Calculated properties

Formula  Symmetry  Functional  Remark  Energy of mixing ΔE_mix (reference states: GeO2 and TiO2, both in space group P3221) [meV per atom]
monoclinic TiGe2O6  C2, no. 5  HSE06  doubtful: it includes the strain energy of another functional's geometry  -3.405